Computed values

* gaseous CrBr3, name: chromium tribromide: ωB97M-V//ωB97X-D3(BJ) (remark: not checked against measurements) electron affinity at the fixed neutral geometry 3.41 eV, EA_adiab 4.05 eV, negative-ion vertical detachment energy 4.57 eV
* amorphous SiO2 with 4.1 OH per nm², C atom (in a molecule with no bond to the surface; bonded to H and 2 N; C-N 1.32 to 1.36 Å) of intact adsorbed 1,2,4-triazole, coverage 0.69 per nm²: PBEsol ΔSCF on r2SCAN+rVV10 geometries (remark: not checked against measurements; one small patch, and a learned potential made the glass; the surface is metastable, as it has a lower form) core-level C 1s binding-energy shift (relative to C bonded to H and 2 N in gaseous triazole, 1.32 and 1.36 Å from its heavy neighbours) 0.16 eV
* H/Si(100)-(2×1) at one H per dimer atom, reaction HfI4 → HfI3* + I* (opening one of the surface's Si-Si bonds), 1.18 nm² cell: r2SCAN+rVV10 interatomic distance across the newly formed Hf–Si bond in the relaxed product 2.55 Å, interatomic distance across the newly formed I–Si bond in the relaxed product 2.58 Å
* gas-phase dissociation TiCl3(NHtBu)⁻ → TiCl2(NHtBu)⁻ + Cl: ωB97M-V//ωB97X-D3(BJ) (remark: not checked against measurements) 0 K dissociation energy 4.98 eV
* the gas-phase reaction SnMe3(OH) → SnMe2(OH) + Me: PBE0-D3(BJ) Sn-C bond length to the leaving ligand in the reactant 2.142 Å, sum of Wiberg-Mayer bond orders to the leaving ligand 0.85, relaxed force constant of the bond that breaks 213 N/m, sum of Bader atomic charges over the leaving ligand in the reactant -0.38 e, electronic dissociation energy to unrelaxed fragments 326 kJ mol⁻¹
* polar Pca2₁ phase of HfO2 with 6.25 cat.% Ce, clamped to the polar phase's (001) plane at -1% biaxial strain, in its own lowest orientation, one quasi-random Hf30Ce2O64 cell: r2SCAN+rVV10 (remark: not checked against measurements) total energy relative to the ferroelectric orthorhombic (Pca2_1) film 0.0 meV per formula unit
* gaseous c-C4H6F2, name: 1,1-difluorocyclobutane: PBE0-D3(BJ)//ωB97X-D3(BJ) IP_vert 11.13 eV, adiabatic IP 9.98 eV
* tetragonal P42/nmc HfO2 with Gd and Nb substituting 6.25% and 6.25% of the cations, respectively, stress-free, one quasi-random Hf28Gd2Nb2O64 cell: HSE06 (remark: not checked against measurements; the tetragonal cell is distorted, and is tetragonal only on average) mean electronic dielectric constant 4.48